Calculated properties

Crystal, System, Theory, Remark, Result
sinoite (Si2N2O), "missing N atom, net spin 0 μB at charge +1 and 1 μB at charge 0", HSE06 hybrid DFT, "the same atoms are lower as another defect; such barriers missed their lab check, and real ones can be far lower", "nonradiative electron capture barrier in the Marcus approximation, charge state +1 before capture 0.86 eV; classical hole-capture energy barrier from the crossing of the configuration-coordinate curves, initial charge 0 0.76 eV; Marcus barrier for hole capture in charge state 0 0.45 eV"
elementary step CH3NH2* + * → CH2NH2* + H* on Al3Ta(110) with Al termination, -, r²SCAN+rVV10//rev-vdW-DF2, not checked against measurements, ΔE_rxn (species adsorbed separately) 0.48 eV
amorphous In-Ga-Zn-O (In:Ga:Zn = 1:4:1), "Zn atom (bonded to 4 O; 2.50 Å from the defect) at interstitial H (charge +1; as a hydroxyl; nearest metals Ga at 2.5 Å, Zn at 2.5 Å, In at 3.0 Å, Ga at 3.4 Å and In at 3.4 Å)", r2SCAN meta-GGA, "not checked against measurements; a learned potential made the glass; without the cell's charged background, about 0.2 eV higher per unit of positive charge; with the core hole its sign may differ", initial-state Zn 1s binding energy relative to the average for zinc in the defect-free film 0.59 eV; defect-induced initial-state shift in the Zn 1s binding energy of the same atom 0.12 eV
unsupported 6-cation-layer (010) slab cleaved from ferroelectric o-HfO2 (Pca21), "polar axis c, with 1 HF taken up on each face per 26 Å² cell", PBEsol on r²SCAN+rVV10 geometries, not checked against measurements; sensitive to the arrangement of H, size of the vacuum-level shift from one face to the other 0.00 eV
bilayer of H-WSTe (S-W-Te from the bottom) on WSe2 sliding from AbA BcB to AbA CaC stacking, "sites lettered from the bottom, anions in capitals, strained to a common lattice", rev-vdW-DF2, not checked against measurements, lattice constant a 3.322 Å; change in the electrostatic potential step (top vacuum minus bottom vacuum) 145.7 mV; switchable 2D polarization (half the absolute change in out-of-plane dipole moment per unit area) 0.645 pC/m
gas-phase EI fragmentation Co2(CO)8 + e⁻ → [Co(CO)4]⁺ + Co(CO)4 + 2e⁻, -, PBE0-D3(BJ)//ωB97X-D3(BJ), not checked against measurements; the double hybrid and the other functionals disagree; a ground state's spin is unsure, thermochemical threshold at 0 K 8.26 eV
pseudomorphic Ge on Si(001), Ge atom (bonded to 2 Si at 2.38 Å and 2 Ge at 2.42 Å; 0.7 Å into the Ge from the interface) in a stack, PBEsol ΔSCF on HSE06 geometries, atoms' shifts narrowly missed their lab check; one small model of the interface, Ge 2p chemical shift from the average binding energy in the bulk-like region of the elemental Ge 0.00 eV; initial-state shift ΔEB of the Ge 2p level relative to its mean in the interior of the germanium -0.03 eV; core-hole screening contribution to the Ge 2p shift with respect to the average line inside the elemental germanium 0.03 eV
"hydroxylated α-cristobalite SiO2(101) (single silanols, 4.9 OH/nm²)", "N atom (in C9H24HfN3O3; bonded to 2 C and Hf; one of 3 alike) of the adsorbed product of the step O-Hf(NEtMe)3* + O3 → O-Hf(NEtMe)2(NMeCHMe-OOOH)* (earlier: Hf(NEtMe)4 binds at O-H and loses NEtMe as HNEtMe), coverage 0.61 per nm²", PBEsol ΔSCF on r²SCAN+rVV10 geometries, not checked against measurements; the product may have lower forms, N 1s binding energy shift vs. N bound to 2 C and Hf in gaseous TEMAH 0.12 eV
Si, "vanadium on a lattice site, charge -1, 2 unpaired electrons, no free-carrier scattering, 1e20 defects/cm³", r²SCAN + T-matrix and Boltzmann transport, this method missed its lab check on dopants that give free carriers; leaves out scattering by the defect's spin or reorientation, mode-averaged phonon-defect scattering rate at 1 THz with only the interatomic force constants (IFCs) perturbed 0.17 ns⁻¹; mode-averaged phonon-defect scattering rate at 1.5 THz with only the interatomic force constants (IFCs) perturbed 0.93 ns⁻¹; mode-averaged phonon-defect scattering rate at 2 THz with only the interatomic force constants (IFCs) perturbed 3.4 ns⁻¹; mode-averaged phonon-defect scattering rate at 3 THz with only the interatomic force constants (IFCs) perturbed 43 ns⁻¹; mode-averaged phonon-defect scattering rate at 4 THz with only the interatomic force constants (IFCs) perturbed 210 ns⁻¹; mode-averaged phonon-defect scattering rate at 6 THz with only the interatomic force constants (IFCs) perturbed 100 ns⁻¹
isolated slab with 8 metal-atom layers built from bulk P21/c ZrO2 in the (-101) orientation, with 3 NH3 taken up on each face per 35 Å² cell, r²SCAN on r²SCAN+rVV10 geometries, not checked against measurements; some molecules are loosely bound and turn easily; sensitive to the arrangement of H, size of the vacuum-level shift from one face to the other 0.48 eV
Co/Si-terminated CoSi(100) with one Si atom 3.0 Å below the surface replaced by Br, -, rev-vdW-DF2, this method missed its lab check on pure metals; the clean slab may be magnetic, "substitution energy of Br for Si (Br referenced to gas-phase HBr minus ½ H2, Si to solid Si) 4.64 eV"
reaction Rh(acac)3* + O* → Rh(CH3C(O)CHC(CH2)O)(acac)2* + OH* on Rh(111) precovered with 5.1 O per nm², "1.57 nm² cell, acac: acetylacetonate", rev-vdW-DF2, this method missed its lab check on clean surfaces' barriers; the clean surface's cell may differ in width, "change in transition-state energy from the clean surface, with both energies relative to the gas 1.65 eV"